orthorhombic PbCd₃Se₃Te (Pmm2), V_Cd⁰ center (next to 2 Se and 2 Te), 32 atoms per supercell, pure elements as reference by r2SCAN+SOC (remark: doubtful: it includes the strain energy of another functional's geometry) → formation energy 2.42 eV
orthorhombic Y₄S₃O₄ (Amm2), V_Y⁰ center (site 3 of 3), 33 atoms per supercell, pure elements as reference by r2SCAN → formation energy 11.92 eV
tetragonal Ti₂Mn₂Ir₂ZnAl (P4̄m2), V_Ti⁰ center (site 2 of 2), 32 atoms per supercell, pure elements as reference by r2SCAN → formation energy 0.41 eV
orthorhombic Pt₂Pd₄B (Fddd), V_Pd⁰ center, 28 atoms per supercell, pure elements as reference by PBEsol → formation energy 1.44 eV
triclinic In₅AlAs₆ (P1̄), In_Al⁰ center, 48 atoms per supercell, pure elements as reference by PBEsol → formation energy 0.24 eV
monoclinic AlSbSe₄ (C2/m), Seᵢ⁰ center, 36 atoms per supercell, pure elements as reference by LDA (remark: doubtful: it includes the strain energy of another functional's geometry) → formation energy -0.46 eV
monoclinic GeSi₂ (Pm), Geᵢ⁰ center, 24-site supercell, μ_Si at the Si-rich limit by r2SCAN (remark: doubtful) → formation energy 3.99 eV
tetragonal NaBa₄CuC₂O₁₀ (I4̄2m), Baᵢ⁰ center, 36 atoms per supercell, pure elements as reference by r2SCAN+rVV10 → formation energy 2.51 eV
orthorhombic Hf₂WIrO₈ (Cmm2), V_Hf⁰ center (site 1 of 2), 24 atoms per supercell, pure elements as reference by PET-MAD-S 1.6 (machine-learned potential) → formation energy 9.07 eV
monoclinic Ba₃Pt₇Sn₂ (C2/m), Cᵢ⁰ center, 36 atoms per supercell, pure elements as reference by r2SCAN → formation energy 1.51 eV
orthorhombic InGa₆P₇ (Imm2), V_P⁰ center (site 3 of 4), 28 atoms per supercell, pure elements as reference by SevenNet-l3i5 (machine-learned potential) → formation energy 2.36 eV
tetragonal Zr₂PdSi₂ (P4/mbm), Pd_Zr⁰ center, 40 atoms per supercell, pure elements as reference by MS0 (remark: doubtful: it includes the strain energy of another functional's geometry) → formation energy 1.64 eV
tetragonal Pd₅SnGe (P4/mmm), V_Pd⁰ center (12-fold site), 28 atoms per supercell, pure elements as reference by PET-MAD-S 1.6 (machine-learned potential) → formation energy 1.04 eV
trigonal Cd₂Hg₃ZnSe₆ (P3m1), V_Hg⁰ center (site 2 of 3), 36 atoms per supercell, pure elements as reference by MACE-MPA-0 (machine-learned potential) → formation energy 1.27 eV
K4ThO4 (C2/m), neutral Th-on-K antisite (4-fold site), 27-atom cell, from the pure elements by MACE-MPA-0 (machine-learned potential) → formation energy -2.76 eV
In3Ga2As4Sb (Cm), neutral As vacancy (site 3 of 4), 30-atom cell, from the pure elements by PBEsol → formation energy 2.42 eV
hexagonal Ba₂Sr₃In₅Sn (P6̄m2), Sn_In⁰ center (10-fold site), 33 atoms per supercell, pure elements as reference by r2SCAN → formation energy -0.22 eV
Sn2Pt2SSe7 (P1), neutral Pt vacancy (next to 6 Se), 36-atom cell, from the pure elements by rVV10 → formation energy 2.94 eV
monoclinic SnPtS₂Te₂ (Pm), Teᵢ⁰ center, 24 atoms per supercell, pure elements as reference by mBEEF (remark: doubtful: it includes the strain energy of another functional's geometry) → formation energy 2.34 eV
CaPtAl (Pbcm), neutral Pt-on-Ca antisite, 24-atom cell, from the pure elements by r2SCAN → formation energy 1.05 eV
tetragonal Ca₂PtAuN (P4/mmm), V_Pt⁰ center, 30 atoms per supercell, pure elements as reference by PET-MAD-S 1.6 (machine-learned potential) → formation energy 1.58 eV
trigonal BiSb₅Te₉ (P3m1), V_Te⁰ center (site 1 of 9), 45 atoms per supercell, pure elements as reference by LDA (remark: doubtful: it includes the strain energy of another functional's geometry) → formation energy 1.63 eV
triclinic MgHg₅SeTe₅ (P1), V_Hg⁰ center (site 3 of 5), 36 atoms per supercell, pure elements as reference by rev-vdW-DF2 (remark: doubtful: it includes the strain energy of another functional's geometry) → formation energy 1.28 eV
tetragonal TaWCr₂ (P4/mmm), V_Ta⁰ center, 32 atoms per supercell, pure elements as reference by SevenNet-l3i5 (machine-learned potential) → formation energy 2.58 eV
monoclinic Hf₃WAl₈ (Cm), V_Hf⁰ center (next to 12 Al, 1 Hf and 3 W), 36 atoms per supercell, pure elements as reference by SOGGA (remark: doubtful: it includes the strain energy of another functional's geometry) → formation energy 2.88 eV
orthorhombic ScAgZrSe₄ (Imma), V_Zr⁰ center, 28 atoms per supercell, pure elements as reference by MS1 (remark: doubtful: it includes the strain energy of another functional's geometry) → formation energy 7.17 eV
hexagonal Au₂Zn₃Sn₂ (P6₃/mmc), Oᵢ⁰ center, 42 atoms per supercell, pure elements as reference by HSE06 (remark: doubtful: it includes the strain energy of another functional's geometry) → formation energy -1.15 eV
Zr2C (P-3m1), neutral C vacancy, 27-atom cell, C-rich by r2SCAN+SOC → formation energy 2.86 eV
tetragonal MgLa₂Sn₉ (P4/mmm), V_Sn⁰ center (site 1 of 4), 24 atoms per supercell, pure elements as reference by optB86b-vdW (remark: doubtful: it includes the strain energy of another functional's geometry) → formation energy 0.61 eV
tetragonal HfMoGa₆ (P4/mmm), V_Mo⁰ center, 32 atoms per supercell, pure elements as reference by PBEsol → formation energy 0.31 eV
tetragonal Na₂AgAsS₄ (I4̄), Na_Ag⁰ center, 32 atoms per supercell, pure elements as reference by WC (remark: doubtful: it includes the strain energy of another functional's geometry) → formation energy -2.05 eV
trigonal Y₃Rh₂AuIn₃ (P31m), Au_Rh⁰ center, 27 atoms per supercell, pure elements as reference by PET-OMAD-S (machine-learned potential) → formation energy -0.33 eV